Simulation summary

Compound, Symmetry, Functional, Weighted surface energy of the Wulff shape [J/m^2], Fraction of the Wulff shape covered by the predominant {hkl} family [%], Flatness of the minimum-surface-energy crystal shape, Particle elongation (Gibbs–Wulff construction), Equilibrium morphology sphericity, Energy of formation for a particle 5 nanometres in size [eV atom⁻¹]
ZrMn2, R-3m, r²SCAN, 1.894, 33, 1, 1.06, 0.96, 0.107